Simulation summary

Compound	Space group	Case	Method	Remark	Result
tantalum carbide (TaC)	#225	migration of the bromine interstitial, Br on the C site with that atom kicked out in the ground state, at the highest saddle point for 3D diffusion, where Br has 4 C and 4 Ta neighbors	r2SCAN meta-GGA	-	q_Bader(Br) -0.34 e; bromine atomic volume V from Bader partitioning 13.2 Å^3
amorphous In-Zn oxide (In:Zn = 1:5)	-	Zn atom (bonded to 4 O at 1.97 to 2.06 Å), defect-free, quenched sample 5	r2SCAN with semicore states	such values missed their lab check; a learned potential made the glass	⁶⁷Zn NMR quadrupolar coupling parameter C_Q -9.0 MHz